Simulation summary

Crystal & Symmetry & Case & Theory & Remark & Result \\
\hline
gaseous CrO2(OH)(OiPr)⁺ & - & doublet, cation of: hydroxo(isopropoxo)dioxochromium & ωB97X-D3(BJ) & the ion is at best metastable & shortest Cr–O bond length (central atom to ligand) 1.528 angstrom; center-to-ligand d$_{max}$(Cr–O) 1.877 angstrom; smallest oxygen–chromium–oxygen angle 105 degrees; max. bond angle O-Cr-O 114 degrees \\
clean surface of amorphous Al$_2$O$_3$ & - & reaction Al* + Hacnac(g) → Al(acnac)* + H* (on O) (acnac = 4-iminopent-2-en-2-olate) at a top Al atom (originally bonded to 3 O), periodic surface cell, 1.11 nm² in area & RPBE//r²SCAN+rVV10 & not checked against measurements; one patch of a glass that a learned potential made & energy change on ligand uptake -0.90 eV \\
the transition state for diffusion of F into the Si/Ti-terminated Ti5Si3(0001) surface & - & the most weakly bound atom of an adsorbed layer of 4.2 F atoms/nm² (2 per cell), with the others left on the surface, between its most stable site up to 2.15 Å deep and that 2.15 to 4.3 Å deep & rev-vdW-DF2 & - & height of F relative to the top atomic plane of the clean surface -2.44 angstrom; nearest-neighbor F–Ti distance 1.99 angstrom; distance between F and its nearest F neighbour in the adsorbed layer 3.48 angstrom; Bader net atomic charge Q(F) -0.86 e \\
B-Ta$_2$O$_5$ & C2/c & $\mathrm{Sn_{Ta}}$ center & r²SCAN with HSE06 band edges & the carriers may be the host's own; a charge may not be stable; this method missed its lab check & upper limit of the stable charge-state range 1 e \\